Calculated properties

| Crystal | Space group | Case | Functional | Remark | Result |
|---|---|---|---|---|---|
| BN | F-43m | slip by 1/6[11-2] on (111), in the glide set, under 2% compressive biaxial strain in the plane | r²SCAN | - | slip vector length 1.444 Å |
| sinoite (Si2ON2) | - | Hf_{Si} | DD-RSH-CAM | - | emission width at 300 K (electron capture at charge +1) 0.85 eV |
| a-In–Ga–Zn–O with cation ratio In:Ga:Zn = 3:1:2 | - | In atom (bonded to 5 O; to 6 O without the defect; 2.39 Å from the defect) at an O vacancy holding one H (charge +1; as H on metal; the missing O was bonded to 4 In; nearest metals In at 2.0 Å, In at 2.3 Å, In at 2.4 Å, In at 2.4 Å and In at 3.4 Å) | LAK on r²SCAN geometries | such values missed their lab check, which had only other elements; a learned potential made the glass; the structure isn't a minimum in HSE06; includes a lasting rearrangement of the glass | quadrupole coupling C_Q of ¹¹⁵In -123 MHz |
| ZrSiO4 | I41/amd | Au on Si's site, with the pure elements as reservoirs | HSE06 | not checked against measurements | formation energy with Fermi level at valence band top (charge -3) 22.64 eV |
| wurtzite ZnO with Ca on 25% of the cation sites | - | (0001) film at +1% biaxial strain, one quasi-random Zn36Ca12O48 cell | LDA | not checked against measurements | longitudinal sound speed along c at open circuit 5.91 km/s |
| antipolar Pbca phase of ZrO2 with uncompensated oxygen vacancies at 1.56% of the oxygen sites | - | stress-free, Zr32O63 cell | r²SCAN | not checked against measurements | energy relative to the polar Pca21 phase -11.4 meV per formula unit |
| rhombohedral TiBaO3 | R3m | Al_{Ba} | r²SCAN with HSE06 band edges | a further charge may be stable; this method missed its lab check | only stable charge 1 e |
| OH-terminated amorphous SiO2 (4.1 OH nm⁻²) | - | reaction O-H* + Si(OH)(OtBu)3 → O-Si(OH)(OtBu)2* + tBuOH (Si(OH)(OtBu)3 = tris(tert-butoxy)(hydroxy)silane), 1.45 nm² cell | ωB97M-V//r²SCAN+rVV10 | r2SCAN+rVV10 missed its lab check on barriers; one patch of a glass that a learned potential made; the slab has a lower form | activation barrier (from the adsorbed state) 1.41 eV; transition-state energy (relative to the separated reactants) -0.16 eV |
| cubic diamond (C) | - | Cl_{C}, charge 0, spin 3/2, about C2v symmetry, nucleus: C with 3 C at 1.48 to 1.49 Å and 1 Cl at 2.05 Å, with the most spin, mean of 2 alike | DD-PBE0 on HSE06 geometries | the ground state is unsure | isotropic ¹³C hyperfine coupling a 48.1 MHz; axial ¹³C hyperfine coupling b (A∥ = a + 2b) 23.6 MHz; net spin on the atom (in its Voronoi cell) 0.565 electrons |
| removal of one hydrogen atom from an isolated RuH2(PF3)2 molecule to leave RuH(PF3)2 | - | - | PBE0-D3(BJ)//ωB97X-D3(BJ) | not checked against measurements | bond dissociation energy at 0 K 2.86 eV |
| gaseous WF2(OH) | - | name: difluoro(hydroxo)tungsten | B2GP-PLYP-D3(BJ)//ωB97X-D3(BJ) | not checked against measurements; a ground state's spin is unsure; spin-contaminated | vertical electron affinity 1.02 eV |
| gas-phase reaction Al(CH3CH(CH2)CH3)2(CH3) → Al(CH3CH(CH2)CH3)(CH3CHCH2)(CH3) + CH3 | - | - | a collision-limit estimate on r²SCAN-D4//PBE0-D3(BJ) with Lindemann falloff | not checked against measurements | log10 of an upper bound on the rate constant in s⁻¹ (300 °C, in 100 Pa of N2) -6.4 |
| reaction NH3* + Cl* → NH2* + HCl* on the Ni/Si-terminated NiSi(111) surface | - | - | harmonic transition-state theory on rev-vdW-DF2 | this method missed its lab check on barriers | log10 of the forward rate constant in s⁻¹ (200 °C, per site at unit coverages) 0.4; log10 of the forward rate constant in s⁻¹ (300 °C, per site at unit coverages) 2.8; log10 of the forward rate constant in s⁻¹ (400 °C, per site at unit coverages) 4.6; log10 of the backward rate constant in s⁻¹ (300 °C, per site at unit coverages) 12.2 |
| the reaction Al(C2H5)2I* → Al(C2H5)2* + I* on Al-terminated Al3Ti(110) | - | - | rev-vdW-DF2 | this method missed its lab check | activation barrier from the adsorbed reactant 0.03 eV; energy of the transition state relative to the gas-phase reactant -1.36 eV |
| substitutional ruthenium on an zirconium site in a-Cu50Zr50 | - | mean over sites | r²SCAN | not checked against measurements; a learned potential made the glass; only 1 site gave a value | substitution energy (against bulk Ru and bulk Zr) 0.07 eV |
| m-HfO2 | - | In_{Hf}, charge 0, spin 1/2, about C1 symmetry, nucleus: O with 3 Hf at 2.09 to 2.15 Å and 1 O at 2.33 Å, 2.33 Å from the atom with the most spin | HSE06 | a lower, rearranged state exists | net p spin on the atom (in its PAW sphere) 0.256 electrons |
| gas-phase dissociative electron attachment e⁻ + Ru(dmae)2 → Ru(dmae)⁻ + dmae | - | dmae: 2-dimethylaminoethoxo | r²SCAN-D4//ωB97X-D3(BJ) | not checked against measurements; a ground state's spin is unsure | thermochemical threshold energy at 0 K 4.28 eV |
| TiN | Fm-3m | cleavage on the (100) plane, cut between atomic planes 2.12 Å apart, with Ti and N outermost on both sides | r²SCAN | not checked against measurements | relaxed work of separation (both faces together, in the 1×1 cell) 2.97 J/m²; rigid work of separation (both faces together, unrelaxed) 3.60 J/m²; peak traction (in rigid separation) 31.9 GPa; opening at the peak traction 0.39 Å; rigid work of separation per broken bond 1.01 eV |
| electron-impact dissociative attachment of AlH2Cl gas forming AlHCl and H⁻ | - | - | CCSD(T)//ωB97X-D3(BJ) | not checked against measurements | thermochemical threshold energy at 0 K 2.86 eV |
| the reaction BOC(CH3)(CHC(CH3)(O))* → acac* + B* on Ru(10-11) | - | acac: acetylacetonate | harmonic transition-state theory on optB88-vdW//rev-vdW-DF2 | the same calculation in rev-vdW-DF2 missed its lab check on barriers; the barrier may be too low, as DFT didn't follow the whole path | log10 of the forward rate constant in s⁻¹ (200 °C) 1.2; log10 of the forward rate constant in s⁻¹ (300 °C) 3.2; log10 of the forward rate constant in s⁻¹ (400 °C) 4.6; log10 of the backward rate constant in s⁻¹ (300 °C, per site at unit coverages) 3.2 |
| gaseous ZnMe(OH) | - | name: hydroxo(methyl)zinc | ωB97M-V without VV10//ωB97X-D3(BJ) | not checked against measurements | mean static electronic polarizability 6.30 Å³ |
| elementary step MoI4* + SiCl3* → MoI3* + SiCl3I* on Si-terminated Mo3Si(110) | - | - | harmonic transition-state theory on optB88-vdW//rev-vdW-DF2 | the same calculation in rev-vdW-DF2 missed its lab check on barriers | log10 of the forward rate constant in s⁻¹ (200 °C, per site at unit coverages) 5.4; log10 of the forward rate constant in s⁻¹ (300 °C, per site at unit coverages) 6.7; log10 of the forward rate constant in s⁻¹ (400 °C, per site at unit coverages) 7.6 |
| 2H-MoS2 | - | (C_{S}–V_{S}) defect complex, 2H polytype, at the measured lattice, charge 0, atom: C with 3 Mo at 1.96 Å, part of the defect | PBEsol ΔSCF on r²SCAN geometries | such values missed their lab check | core-level C 1s binding-energy shift (relative to C on S's site at charge -2) 1.62 eV |
| additional F atom in a-Ta4N5 | - | mean over cells, at the most stable site | r²SCAN | a most stable site has a host atom moved to another place, and a lower one may have been missed; a learned potential made the glass | distance from F to the nearest host atom 2.13 Å; coordination number of F 3.7 |